Relaxed structures from a DFT study of these cases:
- H2O adsorbed on a full inhibitor layer of 1-octanethiol (bound by OctSH → C8H17S* + ½ H2; 5.7 per nm²) on bare Ru(0001)
- the reaction C8H17S* + H2O → OctSH + OH* at a full inhibitor layer of 1-octanethiol (bound by OctSH → C8H17S* + ½ H2; 5.7 per nm²) on bare Ru(0001)

They can include metastable forms and reference structures, such as a clean host or a free molecule. Learned potentials proposed many of the starting structures, and made any amorphous part.

A slab (C72H155ORu100S9), relaxed in r2SCAN+rVV10 with the first 50 atoms held:
337
Lattice="13.485 0 0 -6.7425 11.6784 0 0 0 35" pbc="T T F"
Ru 0 1.557 6
Ru 2.697 1.557 6
Ru 5.394 1.557 6
Ru 8.091 1.557 6
Ru 10.788 1.557 6
Ru -1.349 3.893 6
Ru 1.348 3.893 6
Ru 4.045 3.893 6
Ru 6.742 3.893 6
Ru 9.439 3.893 6
Ru -2.697 6.229 6
Ru 0 6.229 6
Ru 2.697 6.229 6
Ru 5.394 6.229 6
Ru 8.091 6.229 6
Ru -4.046 8.564 6
Ru -1.349 8.564 6
Ru 1.348 8.564 6
Ru 4.045 8.564 6
Ru 6.742 8.564 6
Ru -5.394 10.9 6
Ru -2.697 10.9 6
Ru 0 10.9 6
Ru 2.697 10.9 6
Ru 5.394 10.9 6
Ru 1.348 0.779 8.126
Ru 4.045 0.779 8.126
Ru 6.742 0.779 8.126
Ru 9.439 0.779 8.126
Ru 12.136 0.779 8.126
Ru 0 3.114 8.126
Ru 2.697 3.114 8.126
Ru 5.394 3.114 8.126
Ru 8.091 3.114 8.126
Ru 10.788 3.114 8.126
Ru -1.349 5.45 8.126
Ru 1.348 5.45 8.126
Ru 4.045 5.45 8.126
Ru 6.742 5.45 8.126
Ru 9.439 5.45 8.126
Ru -2.697 7.786 8.126
Ru 0 7.786 8.126
Ru 2.697 7.786 8.126
Ru 5.394 7.786 8.126
Ru 8.091 7.786 8.126
Ru -4.046 10.121 8.126
Ru -1.349 10.121 8.126
Ru 1.348 10.121 8.126
Ru 4.045 10.121 8.126
Ru 6.742 10.121 8.126
Ru 2.688 1.557 10.236
Ru 5.394 1.551 10.245
Ru 8.091 1.563 10.235
Ru -1.353 3.896 10.239
Ru 4.046 3.903 10.227
Ru 9.438 3.899 10.23
Ru -2.688 6.226 10.244
Ru 0.005 6.237 10.224
Ru 2.686 6.236 10.239
Ru 8.099 6.228 10.243
Ru 4.038 8.57 10.235
Ru 6.742 8.558 10.247
Ru -5.397 10.907 10.228
Ru -0.01 10.902 10.23
Ru 5.395 10.907 10.227
Ru 0.027 1.533 10.281
Ru 10.787 1.559 10.257
Ru 1.348 3.898 10.254
Ru 6.759 3.895 10.253
Ru 5.39 6.238 10.256
Ru 1.339 8.546 10.278
Ru -4.043 8.572 10.256
Ru -1.329 8.56 10.275
Ru -2.714 10.908 10.256
Ru 2.701 10.906 10.261
Ru 4.098 0.762 12.316
Ru 6.75 0.802 12.295
Ru 9.44 0.766 12.323
Ru 12.109 0.81 12.325
Ru 0.006 3.1 12.302
Ru 2.703 3.147 12.285
Ru 5.38 3.133 12.288
Ru 8.112 3.127 12.32
Ru 10.805 3.125 12.308
Ru -1.343 5.44 12.293
Ru 1.404 5.443 12.321
Ru 4.074 5.415 12.293
Ru 6.72 5.479 12.32
Ru 9.45 5.467 12.296
Ru 8.095 7.734 12.323
Ru -2.708 7.765 12.318
Ru 2.744 7.792 12.323
Ru 5.405 7.804 12.311
Ru -4.008 10.097 12.323
Ru -1.328 10.137 12.296
Ru 1.346 10.142 12.294
Ru 4.055 10.145 12.32
Ru 6.74 10.117 12.277
Ru 1.369 0.774 12.568
Ru -0.017 7.817 12.592
S -0.012 5.993 14.038
S 7.98 1.603 14.08
S 2.808 1.801 14.08
S 12.011 2.311 14.126
S 5.444 4.659 14.133
S 3.905 8.698 14.116
S -5.484 10.661 14.05
S 9.421 6.95 14.169
S -0.16 9.537 14.163
H 7.33 7.58 15.062
H 5.847 7.822 15.146
H 9.984 4.954 15.414
H 8.237 5.251 15.395
H 4.14 6.261 15.383
H -1.969 8.742 15.544
H 2.358 9.847 15.523
H 6.439 0.633 15.631
H 10.343 1.396 15.562
H 6.353 2.404 15.611
H 3.519 4.614 15.551
C 4.424 5.226 15.585
C 9.213 5.711 15.573
H -1.841 10.501 15.556
H 11.858 0.503 15.685
C 7.033 1.549 15.676
C 11.422 1.502 15.684
H 1.745 3.183 15.696
O 6.615 7.657 15.719
C 3.014 8.996 15.721
C -1.269 9.574 15.661
C 2.112 2.155 15.759
H -1.257 5 15.768
C -0.636 5.899 15.772
H 6.567 9.918 15.757
C -6.092 10.626 15.795
H 1.249 1.501 15.87
H -1.291 6.768 15.873
H 2.392 8.108 15.859
H -6.483 11.622 16.005
H -4.558 9.293 16.493
H 3.616 0.991 16.768
H -0.636 2.63 16.835
H 3.889 2.718 16.838
H 0.989 4.918 16.785
H 6.068 5.751 16.829
H 1.105 6.668 16.799
H 4.508 10.143 16.763
C -5.079 10.192 16.835
H 8.578 0.717 16.906
C 7.916 1.593 16.903
C 3.106 1.955 16.884
C 11.805 2.299 16.915
H 8.566 2.477 16.865
C 5.199 5.09 16.879
C 0.397 5.835 16.878
C 9.302 6.377 16.931
C 3.924 9.227 16.91
C -0.47 9.532 16.944
H 0.255 10.356 16.947
H 11.196 3.209 16.962
H 5.576 4.066 16.979
H -3.216 6.888 17.032
H 8.527 7.144 17.011
H 4.649 8.411 17.001
H 0.124 8.612 16.984
H -4.317 10.966 16.973
H 9.899 4.607 18.025
H 8.164 4.888 18.005
H 3.904 6.428 17.976
H 7.088 8.998 18.034
H 12.281 0.604 18.141
C 4.361 5.439 18.105
C 9.136 5.393 18.088
C 7.669 9.921 18.148
H -1.949 10.546 18.145
H 6.39 0.772 18.189
C 11.636 1.49 18.195
C 7.096 1.614 18.19
C 2.389 2.012 18.229
H 6.48 2.521 18.212
H 3.526 4.732 18.202
C -0.315 5.871 18.229
H -2.068 8.801 18.194
C 3.114 9.329 18.199
C -1.346 9.629 18.187
H 2.447 10.199 18.15
H 10.609 1.113 18.265
H 1.625 1.222 18.261
H 1.838 2.96 18.3
H -1.049 5.056 18.267
H -0.898 6.799 18.296
H 2.455 8.453 18.278
H 6.93 10.718 18.31
H 5.958 6.215 19.318
H -4.181 9.059 19.269
H 8.534 0.623 19.448
H 3.854 0.929 19.383
C 7.953 1.556 19.446
C 3.301 1.877 19.44
C 11.972 2.284 19.449
H 8.69 2.371 19.423
H -0.495 2.689 19.365
H 4.06 2.67 19.422
H 5.752 4.48 19.434
H 1.162 4.834 19.41
C 5.196 5.426 19.38
C 0.598 5.775 19.442
C 9.239 6.097 19.435
H 1.349 6.576 19.409
C -4.936 9.845 19.386
H 4.605 10.31 19.41
H 11.304 3.152 19.514
H -3.274 6.607 19.497
H 8.479 6.887 19.482
H 4.664 8.56 19.479
H 0.11 8.714 19.481
C 3.973 9.414 19.453
C -0.527 9.609 19.471
H 0.164 10.462 19.473
H -4.378 10.785 19.494
H 9.824 4.376 20.592
H 8.098 4.699 20.613
C 9.083 5.185 20.643
H 3.824 6.539 20.616
H 7.256 8.608 20.586
C 7.731 9.597 20.648
H 12.561 0.621 20.679
H 6.378 0.856 20.739
C 11.857 1.463 20.726
C 7.14 1.647 20.73
C 2.521 1.944 20.746
H 6.584 2.595 20.74
H 3.625 4.801 20.709
C 4.383 5.594 20.655
C -0.183 5.857 20.748
H 2.489 8.551 20.749
H -2.053 8.776 20.735
C 3.142 9.435 20.729
C -1.372 9.638 20.735
H 2.466 10.3 20.709
H 6.901 10.316 20.682
H -2.02 10.525 20.725
H 10.855 1.018 20.782
H 1.762 1.149 20.757
H 1.962 2.889 20.778
H -0.934 5.056 20.768
H -0.748 6.798 20.77
H -0.355 2.699 21.95
H 5.822 4.629 21.93
C 5.238 5.56 21.914
H 5.976 6.374 21.878
H -4.125 8.989 21.922
C -4.958 9.701 21.941
H 8.533 0.594 21.989
H 3.939 0.885 21.976
C 7.991 1.55 21.988
C 3.386 1.834 21.993
H 8.761 2.332 21.968
C 12.12 2.269 21.99
H 4.149 2.624 21.981
H 11.43 3.123 22.021
H 1.251 4.825 21.98
C 0.684 5.766 21.995
C 9.246 5.929 21.962
H -3.252 6.412 21.984
H 1.437 6.565 21.978
H 8.51 6.743 22.01
H 4.664 8.619 22.016
H 0.119 8.753 22.012
C 3.974 9.474 22.002
C -0.543 9.628 22.012
H 4.607 10.37 21.997
H 0.122 10.502 22.022
H -4.5 10.697 22.003
H 9.816 4.22 23.128
H 7.264 8.444 23.144
H 12.666 0.61 23.237
H 8.101 4.576 23.173
H 3.701 4.846 23.235
C 9.093 5.043 23.189
C 4.43 5.665 23.201
H 3.84 6.589 23.181
C 7.679 9.46 23.183
H 6.814 10.132 23.163
H 2.439 10.317 23.247
H 6.413 0.887 23.29
H 10.961 1.014 23.29
H 1.816 1.139 23.288
C 11.966 1.454 23.267
C 7.181 1.671 23.272
C 2.579 1.928 23.281
H 6.633 2.621 23.262
H 2.027 2.876 23.285
H -0.864 5.046 23.297
C -0.119 5.85 23.286
H -0.687 6.788 23.293
H 2.484 8.572 23.261
H -2.041 8.738 23.267
C 3.125 9.462 23.267
C -1.39 9.621 23.278
H -2.066 10.485 23.265
C 5.3 5.636 24.449
H 6.018 6.461 24.443
C 8.041 1.586 24.526
C 3.44 1.83 24.532
C -1.283 2.271 24.529
H 8.786 2.385 24.542
H -0.273 2.689 24.541
H 5.875 4.707 24.508
C 0.749 5.766 24.533
C 9.288 5.798 24.495
H -3.2 6.248 24.539
H -4.176 8.98 24.533
C 3.953 9.494 24.544
C -5.035 9.653 24.481
H 8.581 0.635 24.568
H 3.982 0.881 24.562
H 4.184 2.631 24.557
H 11.5 3.108 24.591
H 1.303 4.823 24.564
H 1.486 6.574 24.554
H 8.558 6.606 24.591
H 4.632 8.638 24.591
H 0.102 8.764 24.599
C -0.56 9.633 24.553
H 4.565 10.399 24.589
H 0.069 10.526 24.603
H -4.654 10.675 24.56
H 7.441 1.668 25.435
H 12.078 1.668 25.43
H 2.842 1.901 25.443
H 9.176 5.145 25.362
H 4.705 5.718 25.36
H 0.155 5.832 25.446
H 3.322 9.471 25.435
H 7.823 9.463 25.355
H -1.191 9.62 25.444

A slab (C72H155ORu100S9), relaxed in r2SCAN+rVV10 with the first 50 atoms held:
337
Lattice="13.485 0 0 -6.7425 11.6784 0 0 0 35" pbc="T T F"
Ru 0 1.557 6
Ru 2.697 1.557 6
Ru 5.394 1.557 6
Ru 8.091 1.557 6
Ru 10.788 1.557 6
Ru -1.349 3.893 6
Ru 1.348 3.893 6
Ru 4.045 3.893 6
Ru 6.742 3.893 6
Ru 9.439 3.893 6
Ru -2.697 6.229 6
Ru 0 6.229 6
Ru 2.697 6.229 6
Ru 5.394 6.229 6
Ru 8.091 6.229 6
Ru -4.046 8.564 6
Ru -1.349 8.564 6
Ru 1.348 8.564 6
Ru 4.045 8.564 6
Ru 6.742 8.564 6
Ru -5.394 10.9 6
Ru -2.697 10.9 6
Ru 0 10.9 6
Ru 2.697 10.9 6
Ru 5.394 10.9 6
Ru 1.348 0.779 8.126
Ru 4.045 0.779 8.126
Ru 6.742 0.779 8.126
Ru 9.439 0.779 8.126
Ru 12.136 0.779 8.126
Ru 0 3.114 8.126
Ru 2.697 3.114 8.126
Ru 5.394 3.114 8.126
Ru 8.091 3.114 8.126
Ru 10.788 3.114 8.126
Ru -1.349 5.45 8.126
Ru 1.348 5.45 8.126
Ru 4.045 5.45 8.126
Ru 6.742 5.45 8.126
Ru 9.439 5.45 8.126
Ru -2.697 7.786 8.126
Ru 0 7.786 8.126
Ru 2.697 7.786 8.126
Ru 5.394 7.786 8.126
Ru 8.091 7.786 8.126
Ru -4.046 10.121 8.126
Ru -1.349 10.121 8.126
Ru 1.348 10.121 8.126
Ru 4.045 10.121 8.126
Ru 6.742 10.121 8.126
Ru 0.002 1.537 10.249
Ru 5.397 1.548 10.237
Ru 2.7 1.559 10.24
Ru 8.09 1.56 10.23
Ru -1.351 3.901 10.239
Ru 4.046 3.901 10.226
Ru 6.759 3.893 10.244
Ru 9.445 3.894 10.225
Ru -2.687 6.229 10.242
Ru 0.006 6.236 10.224
Ru 2.687 6.24 10.235
Ru 5.396 6.24 10.245
Ru 8.099 6.23 10.247
Ru 4.043 8.567 10.238
Ru -5.395 10.893 10.246
Ru -0.009 10.902 10.235
Ru 5.385 10.894 10.242
Ru 10.788 1.555 10.257
Ru 1.358 3.903 10.255
Ru 1.335 8.55 10.276
Ru -4.044 8.575 10.262
Ru -1.33 8.56 10.285
Ru 6.746 8.565 10.254
Ru -2.708 10.896 10.259
Ru 2.704 10.899 10.276
Ru 1.395 0.796 12.318
Ru 4.088 0.766 12.315
Ru 6.753 0.807 12.299
Ru 9.444 0.77 12.327
Ru 12.125 0.812 12.312
Ru 0.006 3.086 12.293
Ru 2.703 3.141 12.303
Ru 5.395 3.138 12.283
Ru 8.112 3.138 12.305
Ru 10.805 3.122 12.31
Ru -1.342 5.446 12.295
Ru 1.402 5.441 12.32
Ru 4.072 5.424 12.296
Ru 6.748 5.466 12.307
Ru 9.454 5.465 12.287
Ru 8.098 7.742 12.322
Ru -2.711 7.759 12.33
Ru 2.747 7.786 12.315
Ru 5.409 7.792 12.323
Ru -1.332 10.142 12.306
Ru 1.345 10.136 12.296
Ru 6.774 10.141 12.31
Ru -4.067 10.105 12.352
Ru 4.055 10.145 12.353
Ru -0.014 7.824 12.599
S 2.743 1.653 14.043
S 0.003 5.988 14.034
S 8.007 1.642 14.051
S 12.097 2.355 14.125
S 5.352 4.627 14.077
S 4.046 8.534 14.074
S 9.417 6.905 14.158
S -0.215 9.517 14.2
S -5.528 10.412 14.285
H 3.027 10.913 14.965
H 1.598 10.624 15.305
H 10.038 4.903 15.367
H 8.291 5.186 15.401
H 7.541 8.265 15.4
H 12.575 0.478 15.541
H -2.014 8.596 15.516
H 10.851 0.918 15.567
C 11.867 1.308 15.638
H 6.324 2.35 15.551
H 3.579 5.09 15.626
C 9.267 5.655 15.553
H -1.94 10.356 15.609
H 6.665 0.621 15.733
C 7.122 1.614 15.677
C 4.518 4.543 15.723
H -1.188 4.876 15.73
H 3.322 7.002 15.735
C 3.329 8.093 15.732
H 2.299 8.448 15.669
C 7.402 9.314 15.667
C -1.342 9.443 15.68
H 6.33 9.509 15.735
O 2.428 10.894 15.732
H 1.217 1.145 15.789
C 2.118 1.762 15.778
C -0.584 5.787 15.771
H 1.836 2.812 15.892
H 4.278 3.489 15.859
H -1.253 6.637 15.931
H 5.734 6.082 16.608
H 4.06 1.811 16.747
H 1.078 4.789 16.702
H 4.363 9.697 16.721
H 3.277 0.246 16.768
H 8.447 2.887 16.795
C 5.395 5.066 16.841
H 1.157 6.542 16.801
H 8.833 1.165 16.855
C 3.087 1.321 16.859
C 8.011 1.884 16.87
C 12.071 2.098 16.912
H -0.444 2.61 16.888
H 6.299 4.448 16.91
C 0.472 5.69 16.853
C 9.397 6.317 16.909
C 4.049 8.672 16.934
H -4.328 9.362 16.916
C -5.366 9.718 16.945
H 11.303 2.879 16.979
H -3.143 6.87 16.959
H 8.604 7.059 17.025
H 0.066 8.467 16.98
C -0.552 9.372 16.968
H 0.151 10.214 17.014
H -5.311 10.812 16.982
H 4.953 8.09 17.142
H 10.111 4.567 17.96
H 2.34 9.417 17.987
H 12.756 0.411 18.063
H 6.596 0.843 18.12
C 11.999 1.204 18.146
H 8.375 4.807 18.067
C 9.336 5.336 18.078
H 3.801 5.744 18.119
H 11.027 0.695 18.173
C 2.491 1.652 18.225
C 7.235 1.735 18.177
H 2.221 2.717 18.24
H -0.94 4.822 18.229
C 4.643 5.041 18.168
C -0.218 5.649 18.216
H 7.278 8.159 18.2
H -2.12 8.545 18.202
C 3.142 8.691 18.162
C 7.427 9.247 18.22
C -1.439 9.406 18.206
H -2.082 10.295 18.17
H 1.545 1.107 18.346
H 6.549 2.583 18.307
H 4.195 4.048 18.305
H -0.812 6.565 18.332
H 2.656 7.713 18.278
H 6.422 9.681 18.257
H 8.727 0.688 19.31
H 4.324 1.935 19.328
H 5.975 6.342 19.265
H 4.383 9.997 19.344
H 3.688 0.303 19.411
C 3.393 1.36 19.416
C 8.141 1.614 19.395
C 12.213 1.981 19.436
H 8.87 2.435 19.397
H -0.298 2.489 19.398
H 1.272 4.574 19.352
H 6.325 4.632 19.443
C 5.503 5.357 19.384
C 0.711 5.516 19.414
C 9.511 6.039 19.419
H 1.461 6.316 19.392
H -3.005 6.556 19.43
C 3.883 9.025 19.449
H 11.459 2.777 19.502
H 8.749 6.822 19.513
H 0.062 8.558 19.495
H -4.292 9.192 19.455
C -0.626 9.414 19.493
C -5.297 9.633 19.481
H 0.013 10.307 19.509
H -5.147 10.722 19.49
H 4.685 8.291 19.603
H 12.886 0.316 20.623
H 10.189 4.334 20.55
H 8.457 4.6 20.628
C 9.425 5.118 20.629
H 2.262 9.869 20.595
H 11.161 0.627 20.733
H 6.603 0.831 20.684
C 12.141 1.121 20.689
C 7.372 1.615 20.708
C 2.705 1.691 20.734
H 2.361 2.734 20.705
H 4.159 4.363 20.731
C 4.701 5.318 20.678
C -0.052 5.577 20.732
H 3.929 6.098 20.653
H 2.39 8.128 20.713
H -2.103 8.473 20.744
C 2.988 9.049 20.681
H -2.183 10.221 20.741
H 1.795 1.083 20.826
H 6.825 2.564 20.802
H -0.797 4.77 20.757
H -0.624 6.515 20.767
H 7.322 8.129 20.753
C 7.479 9.217 20.762
C -1.48 9.378 20.752
H 6.476 9.659 20.781
H 8.754 0.446 21.875
C 8.254 1.424 21.934
H 4.458 2.136 21.906
H 9.056 2.174 21.926
H -0.132 2.393 21.935
H 1.403 4.551 21.947
C 5.544 5.476 21.936
C 9.599 5.86 21.948
H 1.577 6.293 21.944
H 6.093 6.427 21.897
H 3.959 0.458 21.978
C 3.575 1.486 21.966
C 12.364 1.915 21.968
H 11.635 2.735 22.013
H 6.31 4.688 21.961
C 0.831 5.488 21.968
H -2.908 6.36 21.955
H 8.849 6.658 22.015
H 0.055 8.584 22.033
H -4.252 9.173 22.011
C 3.763 9.183 21.985
C -0.66 9.417 22.032
C -5.259 9.607 22.029
H 4.354 10.109 21.967
H -0.05 10.331 22.043
H -5.117 10.696 22.046
H 4.493 8.365 22.055
H 10.236 4.165 23.103
H 12.966 0.246 23.179
C 12.249 1.076 23.233
C 7.484 1.522 23.244
H 2.423 2.78 23.233
H 4.151 4.476 23.228
H 8.511 4.463 23.164
C 9.487 4.963 23.173
C 4.719 5.415 23.215
H 3.97 6.216 23.198
H 2.263 8.265 23.215
C 2.876 9.175 23.221
H 2.165 10.008 23.162
H 11.253 0.617 23.265
H 6.683 0.772 23.251
H 1.958 1.096 23.323
C 2.828 1.761 23.264
H 6.978 2.495 23.285
H -0.697 4.759 23.29
C 0.04 5.571 23.267
H -0.538 6.504 23.273
H 7.405 8.079 23.293
H -2.116 8.447 23.278
C 7.509 9.172 23.301
C -1.508 9.36 23.295
H 6.487 9.567 23.293
H -2.222 10.192 23.286
H 8.859 0.375 24.469
C 8.368 1.352 24.471
C 3.695 1.59 24.504
C -0.999 1.88 24.503
H 9.154 2.112 24.491
H -0.002 2.329 24.501
H 4.552 2.27 24.479
H 1.493 4.574 24.534
H 6.299 4.714 24.526
C 0.919 5.504 24.508
C 5.565 5.523 24.475
C 9.666 5.721 24.48
H -2.835 6.198 24.523
H 1.637 6.329 24.527
H 6.117 6.466 24.498
C 3.659 9.255 24.524
H 4.088 0.571 24.57
H 11.761 2.694 24.593
H 8.914 6.508 24.581
H 4.344 8.408 24.621
H 0.016 8.564 24.619
H -4.249 9.203 24.613
C -0.682 9.405 24.574
C -5.262 9.611 24.571
H 4.26 10.168 24.566
H -0.09 10.323 24.627
H -5.179 10.701 24.616
H 9.576 5.063 25.347
H 12.4 1.259 25.397
H 7.797 1.435 25.397
H 3.135 1.791 25.419
H 4.952 5.474 25.378
H 0.327 5.556 25.425
H 2.997 9.251 25.393
H 7.692 9.282 25.467
H -1.314 9.363 25.463

A slab (C64H137ORu100S8), relaxed in r2SCAN+rVV10 with the first 50 atoms held:
310
Lattice="13.485 0 0 -6.7425 11.6784 0 0 0 35" pbc="T T F"
Ru 0 1.557 6
Ru 2.697 1.557 6
Ru 5.394 1.557 6
Ru 8.091 1.557 6
Ru 10.788 1.557 6
Ru -1.349 3.893 6
Ru 1.348 3.893 6
Ru 4.045 3.893 6
Ru 6.742 3.893 6
Ru 9.439 3.893 6
Ru -2.697 6.229 6
Ru 0 6.229 6
Ru 2.697 6.229 6
Ru 5.394 6.229 6
Ru 8.091 6.229 6
Ru -4.046 8.564 6
Ru -1.349 8.564 6
Ru 1.348 8.564 6
Ru 4.045 8.564 6
Ru 6.742 8.564 6
Ru -5.394 10.9 6
Ru -2.697 10.9 6
Ru 0 10.9 6
Ru 2.697 10.9 6
Ru 5.394 10.9 6
Ru 1.348 0.779 8.126
Ru 4.045 0.779 8.126
Ru 6.742 0.779 8.126
Ru 9.439 0.779 8.126
Ru 12.136 0.779 8.126
Ru 0 3.114 8.126
Ru 2.697 3.114 8.126
Ru 5.394 3.114 8.126
Ru 8.091 3.114 8.126
Ru 10.788 3.114 8.126
Ru -1.349 5.45 8.126
Ru 1.348 5.45 8.126
Ru 4.045 5.45 8.126
Ru 6.742 5.45 8.126
Ru 9.439 5.45 8.126
Ru -2.697 7.786 8.126
Ru 0 7.786 8.126
Ru 2.697 7.786 8.126
Ru 5.394 7.786 8.126
Ru 8.091 7.786 8.126
Ru -4.046 10.121 8.126
Ru -1.349 10.121 8.126
Ru 1.348 10.121 8.126
Ru 4.045 10.121 8.126
Ru 6.742 10.121 8.126
Ru 0 1.541 10.24
Ru 2.712 1.551 10.234
Ru 8.091 1.559 10.233
Ru -1.354 3.903 10.24
Ru 1.354 3.907 10.248
Ru 4.054 3.895 10.233
Ru 9.439 3.891 10.234
Ru -2.695 6.22 10.244
Ru 0 6.233 10.232
Ru 2.693 6.229 10.232
Ru 8.097 6.224 10.245
Ru 1.354 8.56 10.25
Ru 4.042 8.569 10.241
Ru -5.386 10.896 10.244
Ru -0.007 10.886 10.24
Ru 5.389 10.899 10.223
Ru 5.371 1.543 10.273
Ru 10.79 1.553 10.251
Ru 6.76 3.89 10.256
Ru 5.39 6.241 10.257
Ru -4.042 8.568 10.258
Ru -1.339 8.566 10.277
Ru 6.738 8.564 10.254
Ru -2.685 10.902 10.287
Ru 2.704 10.904 10.257
Ru 1.366 0.793 12.299
Ru 6.779 0.78 12.28
Ru 9.455 0.757 12.326
Ru 12.137 0.81 12.301
Ru 0.001 3.094 12.29
Ru 5.386 3.13 12.308
Ru 8.114 3.122 12.322
Ru 10.798 3.117 12.308
Ru 2.694 3.167 12.288
Ru 1.388 5.449 12.317
Ru 4.076 5.423 12.296
Ru -1.329 5.463 12.303
Ru 6.721 5.468 12.321
Ru 9.452 5.467 12.293
Ru 8.09 7.733 12.322
Ru -2.693 7.762 12.322
Ru 2.729 7.805 12.312
Ru 5.41 7.799 12.311
Ru -4.1 10.089 12.339
Ru -1.326 10.149 12.342
Ru 1.332 10.098 12.273
Ru 4.048 10.129 12.324
Ru 6.759 10.137 12.303
Ru 0.015 7.828 12.354
Ru 4.142 0.697 12.574
S 8.043 1.558 14.049
S 2.605 1.745 14.001
S 0.002 6.209 14.027
S 12.103 2.361 14.109
S 5.408 4.688 14.114
O -1.82 11.11 14.144
S 9.418 6.914 14.153
S 3.795 8.728 14.164
S -5.547 10.41 14.289
H -2.591 10.644 14.505
H 2.22 10.177 15.286
H 10.034 4.923 15.377
H 8.284 5.187 15.384
H 7.517 8.259 15.389
H 12.729 0.549 15.545
C 9.253 5.668 15.547
H 4.149 6.237 15.455
H 10.977 0.833 15.554
C 11.954 1.317 15.633
C 4.519 5.226 15.65
H 1.897 8.462 15.606
C 2.678 9.225 15.572
H 6.722 0.441 15.688
C 7.238 1.405 15.702
H 6.482 2.197 15.7
H 3.661 4.552 15.725
C 7.347 9.305 15.652
H 6.267 9.476 15.679
C 2.136 1.814 15.769
H -1.231 5.138 15.751
C -0.578 6.015 15.77
H 1.394 1.019 15.884
H 1.637 2.783 15.857
H -1.187 6.908 15.94
H 4.044 2.397 16.603
H 3.713 0.671 16.685
H 1.015 4.898 16.686
H 1.276 6.635 16.694
H 8.949 0.731 16.81
C 3.252 1.661 16.783
H 8.769 2.481 16.764
H -0.455 2.73 16.838
C 0.508 5.862 16.817
H 6.212 5.917 16.77
H 4.132 10.175 16.838
C 8.21 1.541 16.855
C 12.101 2.15 16.889
H 11.282 2.879 16.941
H 5.917 4.19 16.912
C 5.418 5.166 16.868
C 9.361 6.337 16.9
C 3.453 9.312 16.871
H -3.191 6.909 16.955
H 8.55 7.062 17.01
H 4.095 8.427 16.966
H -4.445 9.342 16.983
C -5.477 9.713 16.957
H -5.403 10.808 16.994
H 10.104 4.607 17.962
H 1.914 10.295 18.033
H 12.895 0.53 18.068
H 8.36 4.805 18.052
C 9.309 5.357 18.07
H 4.13 6.364 18.121
H 1.866 8.544 18.106
C 2.551 9.403 18.098
H 6.851 0.596 18.232
H 11.161 0.749 18.228
C 12.11 1.295 18.15
C 7.476 1.497 18.191
C 2.651 1.844 18.174
H 6.78 2.345 18.243
H 2.201 2.845 18.232
H 3.846 4.638 18.24
C 4.641 5.393 18.16
C -0.117 5.955 18.208
H 7.113 8.161 18.178
C 7.248 9.251 18.196
H 6.236 9.675 18.174
H 1.816 1.14 18.292
H -0.957 5.25 18.271
H -0.555 6.956 18.324
H 4.068 0.67 19.298
C 3.607 1.665 19.344
H 4.429 2.389 19.273
H 9.054 2.403 19.347
H -0.188 2.632 19.348
H 1.244 4.682 19.296
H 1.686 6.379 19.321
H 9.053 0.647 19.384
C 8.396 1.527 19.404
C -1.155 2.116 19.413
H 6.065 4.378 19.414
C 5.518 5.331 19.403
C 0.828 5.695 19.373
H 6.284 6.117 19.353
C 9.464 6.08 19.402
H -3.067 6.623 19.404
H 4.022 8.563 19.421
C 3.342 9.426 19.4
H 3.988 10.313 19.42
H 11.568 2.906 19.466
H 8.682 6.846 19.485
H -4.531 9.235 19.508
C -5.542 9.662 19.486
H -5.406 10.752 19.486
H 13.031 0.486 20.632
H 10.181 4.408 20.557
H 8.443 4.642 20.64
C 9.401 5.179 20.626
H 1.826 8.515 20.625
C 2.47 9.405 20.648
H 1.792 10.269 20.637
H 6.921 0.707 20.739
H 2.053 1.114 20.72
C 12.28 1.286 20.687
C 7.622 1.553 20.715
C 2.879 1.837 20.671
H 6.997 2.456 20.743
H 2.405 2.828 20.69
H 3.952 4.69 20.728
C 4.726 5.469 20.695
C 0.118 5.855 20.712
H 4.186 6.426 20.69
H 7.05 8.161 20.744
C 7.19 9.251 20.743
H 6.181 9.682 20.721
H 11.305 0.784 20.751
H -0.732 5.16 20.751
H -0.316 6.863 20.766
H 4.235 0.693 21.892
C 3.752 1.679 21.906
H 9.224 2.341 21.919
H 4.566 2.416 21.881
H 0.013 2.573 21.912
H 6.143 4.434 21.942
H 1.444 4.627 21.885
C 1.003 5.632 21.93
C 9.571 5.951 21.928
H 6.338 6.176 21.939
H 1.85 6.33 21.903
H -2.947 6.472 21.916
H 3.967 8.554 21.939
C 3.279 9.411 21.938
H 9.098 0.592 21.953
C 8.502 1.514 21.955
C -0.98 2.104 21.951
H 11.781 2.931 21.979
C 5.582 5.379 21.95
H 8.804 6.735 21.986
H -4.579 9.252 22.044
C 7.892 9.672 22.026
H 3.919 10.304 21.963
H -5.466 10.763 22.028
H 10.253 4.293 23.111
H 13.086 0.446 23.185
H 2.153 1.098 23.217
C 12.379 1.284 23.227
C 7.702 1.596 23.249
C 2.961 1.839 23.198
H 7.107 2.518 23.241
H 2.468 2.819 23.191
H 8.522 4.558 23.181
H 4.02 4.666 23.238
C 9.488 5.077 23.172
C 4.767 5.468 23.233
C 0.249 5.793 23.244
H 4.197 6.406 23.228
H 1.78 8.482 23.165
C 2.423 9.37 23.196
H 6.126 9.65 23.25
H 1.744 10.232 23.199
H 6.976 0.775 23.276
H 11.379 0.835 23.264
H -0.58 5.075 23.268
H -0.213 6.788 23.269
H 7.04 8.158 23.287
C 7.146 9.25 23.285
C 3.817 1.703 24.448
H 9.141 0.624 24.548
H 4.289 0.718 24.493
C 8.575 1.558 24.496
C -0.861 2.101 24.487
H 9.296 2.379 24.493
H 0.145 2.528 24.485
H 4.615 2.451 24.459
H 6.195 4.461 24.519
H 1.597 4.618 24.473
C 5.619 5.391 24.491
C 1.13 5.607 24.471
C 9.663 5.865 24.462
H 6.334 6.217 24.533
H 1.935 6.346 24.493
H -2.846 6.356 24.488
H 8.9 6.643 24.55
H 3.917 8.494 24.502
C 3.254 9.364 24.472
H 3.886 10.254 24.532
H -1.569 2.932 24.559
H -4.632 9.308 24.623
C 7.835 9.703 24.565
H -5.58 10.794 24.606
H 9.587 5.223 25.342
H 12.519 1.496 25.389
H 7.98 1.636 25.408
H 3.227 1.831 25.358
H 5.008 5.431 25.396
H 0.559 5.705 25.396
H 2.627 9.338 25.365
H 7.295 9.371 25.454
